First-principles data

According to r2SCAN+rVV10, the (011) surface of orthorhombic HfO2 in space group Pbca (No. 61) (long axis a, with water at a chemical potential of -1.0 eV from a free molecule's energy at 0 K, lowest termination found) (remark: not checked against measurements) has an adsorbed water coverage of 8.3 H2O per nm².